Simulation summary

Task: estimate the r2SCAN+rVV10 result for Tl$_{2}$Y$_{2}$ZrSe$_{6}$ (C2/m, no. 12).
Answer: out-of-plane hole effective mass (⊥ ab) 0.22 mₑ, effective mass of holes in the b direction 0.64 mₑ and hole effective mass along the a axis 0.95 mₑ

Q: What does r2SCAN meta-GGA give for AmGeF$_{7}$ (P2$_{1}$, no. 4)?
A: The effective mass of holes in the b direction is 39 mₑ.

Task: estimate the r2SCAN+U+rVV10 result for TlMnVBr$_{6}$ (C2, no. 5).
Answer: hole mass 12° off [101] 0.79 mₑ, effective mass of holes in the b direction 1.5 mₑ and hole mass 14° off [10$\bar{1}$] 1.6 mₑ

Q: What does r2SCAN meta-GGA give for Na2NpS3 (C2/m)?
A: The hole effective mass at 4° from the a axis is 5.5 mₑ.

Q: What does r2SCAN+rVV10 give for C$_{2}$H$_{5}$KN$_{3}$O$_{3}$PS$_{2}$ (P$\bar{1}$, no. 2)?
A: The hole effective mass at 5° from the a axis is 5.3 mₑ, the hole mass 21° off [011] is 14 mₑ and the hole mass 7° off [01$\bar{1}$] is 50 mₑ.

Task: estimate the r2SCAN meta-GGA result for PbCuAsO$_{4}$ (P$\bar{1}$, no. 2).
Answer: [110] hole mass 6.1 mₑ, hole mass 18° off [10$\bar{1}$] 17 mₑ and hole mass 10° off [1$\bar{1}$1] 30 mₑ

Task: estimate the r2SCAN+rVV10 result for La$_{2}$GeTe (R3m, no. 160).
Answer: hole effective mass m$_{h}$* in the (001) plane 0.27 mₑ and hole effective mass along c 0.71 mₑ

Task: estimate the r2SCAN meta-GGA result for Rb$_{2}$B$_{2}$P$_{2}$O$_{9}$ (P$\bar{1}$, no. 2).
Answer: effective hole mass along a direction 5 degrees from the crystallographic b axis 4.6 mₑ, hole effective mass at 19° from the normal to the bc plane 6.6 mₑ and hole effective mass at 2 degrees from the direction perpendicular to the ab plane 47 mₑ